DFT results

| Compound | System | Method | Remark | Result |
|---|---|---|---|---|
| amorphous MoO$_{3}$ with an OH density of 4.1 nm⁻², as a model of native Mo oxide | reaction C4H9S* → C4H8 + SH* at a full inhibitor layer of butanethiol (bound by BuSH + OH* → C4H9S* + H2O; 4.1 per nm²), 1.46 nm² cell | r2SCAN+rVV10 | its electronic state is in doubt; may be too low, as electrons probably enter the slab's coarsely sampled conduction band; one patch of a glass that a learned potential made | atoms-in-molecules (AIM) charge of the reacting S atom at the transition state -0.08 e; atoms-in-molecules (AIM) charge of the reacting H atom at the transition state 0.09 e |
| bare TiN(100) | reaction [C2H5S]* + Ru(tmm)(CO)3 → [C2H5S]Ru(tmm)(CO)2* + CO (Ru(tmm)(CO)3 = tricarbonyl(trimethylenemethane)ruthenium) at a full inhibitor layer of ethanethiol (bound by EtSH → C2H5S* + ½ H2; 5.0 per nm²), 1.78 nm² cell | r2SCAN+rVV10 | an unconfirmed saddle; other bonds change too | atoms-in-molecules (AIM) charge of the reacting S atom at the transition state -0.52 e; atoms-in-molecules (AIM) charge of the reacting Ru atom at the transition state 0.86 e; atoms-in-molecules (AIM) charge of the reacting C atom at the transition state 1.00 e |
| clean Cu(111) surface | reaction [CH3S]* + Ru(tmm)(CO)3 → [CH3S]Ru(tmm)(CO)2* + CO (Ru(tmm)(CO)3 = tricarbonyl(trimethylenemethane)ruthenium) at a full inhibitor layer of methanethiol (bound by MeSH → CH3S* + ½ H2; 6.1 per nm²), less one molecule per cell,, 1.48 nm² cell | r2SCAN+rVV10 | an unconfirmed saddle | atoms-in-molecules (AIM) charge of the reacting S atom at the transition state -0.36 e; atoms-in-molecules (AIM) charge of the reacting Ru atom at the transition state 0.85 e; atoms-in-molecules (AIM) charge of the reacting C atom at the transition state 0.83 e |
| bare WC(0001), ending in W | etch step SF6(g) → 3 F (each on 1 W) + SF3 (near the surface, with no covalent bond to it), where the SF3 is held as a cation (SF6 breaking its S-F bond), 0.88 nm² cell | r2SCAN+rVV10 | - | atomic charge of the reacting S atom at the transition state from Bader analysis 3.62 e; atomic charge of the reacting F atom at the transition state from Bader analysis -0.65 e |